A neutral Sb-on-Ga antisite in zinc-blende GaSb in F-43m (32-atom cell, Sb-rich) was studied in PET-OMat-S (machine-learned potential), where its ΔEf equals 1.24 eV. A neutral S antisite on the Se site (S_Se) (site 1 of 3) in ordered MoS0.5Se1.5 in P3m1 (simulation box of 24 atoms) was studied in HSE06@PBE, where its computed maximum gap around the Fermi energy equals 1.172 eV and its computed energy gap between occupied and unoccupied states equals 1.172 eV. Within optB88-vdW, Ta3Ge2Si4 in C222 is found to have a V/N of 15.5 A^3/atom. Nb2W3 in C2/m was studied in SevenNet-0 (machine-learned potential), where its ΔHf equals -0.15 eV atom⁻¹. An ultrathin sheet of MoSTe in P6_3mc (1L) was studied in r2SCAN meta-GGA (remark: doubtful), where its VBM depth below vacuum equals 4.55 eV. Within PBE+D3(BJ), a neutral missing O atom (V_O) (site 4 of 4) in ordered Ge0.5Si0.5O2 in P2_1 (simulation box of 24 atoms) is found to have a computed maximum gap around the Fermi energy of 4.491 eV and a computed energy gap between occupied and unoccupied states of 4.491 eV. Within GGA-PBEsol, a neutral native O interstitial (O_i) in calcite-type FeBO3 in R-3c (simulation box of 40 atoms) is found to have a M_tot per cell of 0.000 μ_B and a maximum local spin moment of 3.594 μ_B. Within HSE06@PBE, a MgO(001) slab (4.2 Å thick) is found to have an E_vac − E_CBM of 1.53 eV. In experiments on MgO (rocksalt, Fm-3m), the electron affinity is 0.85 eV (300 K). A sheet of BiSbSeTe2 in C2/m (1 layer) was studied in HSE06@PBE, where its computed band gap Eg equals 1.16 eV. Within GGA-PBE, BaPbTiSnO6 in Pm is found to have a density ρ of 7.277 g/cm³, an average nearest-neighbor distance ⟨dNN⟩ of 2.104 Å, a lattice parameter a of 4.191 Å, a cell length b of 4.084 Å, a c-axis length of 8.095 Å and an interaxial angle β in the conventional cell of 90.09 deg. Substitutional P on the O site (P_O) (site 4 of 12) in ordered W0.25Mo0.75O3 in Pm (P doping level: 8.33%) was studied in rVV10 (remark: doubtful: the moment doesn't fit the electron count, so bands are partly filled on this k-mesh), where its computed energy gap between occupied and unoccupied states equals 0.000 eV. Within GGA-PBEsol, substitutional Sn on the Al site (Sn_Al) in T2-MgAl2C2 (on 1 of 12 sublattice sites) is found to have a ΔE_sub of 3.97 eV. NiCrO4 in Cmcm was studied in PBE+U, where its maximum local spin moment equals 1.667 μ_B. Within DFT-LDA, a GeSb(001) slab in Fm-3m (8.6 Å thick) is found to have an average DOS within approximately ±0.2 eV of the Fermi level of 0.483 states/eV per atom. The (11-20) surface of Pb3C2Ge in P3m1 (5.9 Å film) was studied in WC (remark: doubtful: it includes the strain energy of another functional's geometry), where its γ_surf equals 0.09 J/m2. Within GGA-PBEsol, a neutral P vacancy in rock-salt ScP in Fm-3m (32-atom cell, P-rich) is found to have a ΔEf of 2.90 eV.